CsInBr₂ (C2/c), (001) surface plane, 6.7 Å slab
functional: HSE06
conduction band minimum below the vacuum level: 1.63 eV